r²SCAN+rVV10 gives the etch step *NH + HBr(g) → Br (on 1 Si) + *NH-H (HBr splitting its H-Br bond; once the site has reacted with 1 HBr) on clean β-Si₃N₄(0001) surface (1.50 nm² cell) (remark: the surface is metastable, as it has a lower form; charges from the smooth valence density) a Bader charge of the reacting Si atom at the transition state of 2.94 e, a Bader charge of the reacting N atom at the transition state of -1.97 e, a Bader charge of the reacting Br atom at the transition state of -0.23 e and a Bader charge of the reacting H atom at the transition state of 0.26 e.